We ran r2SCAN+rVV10 on P-3m1 BaMg2As2(10-11) on R3c Ag3AsSe3(11-20) and found that its work of separation is 0.793 J/m², its shortest distance across is 2.53 Å and its interface dipole is -1.28 eV.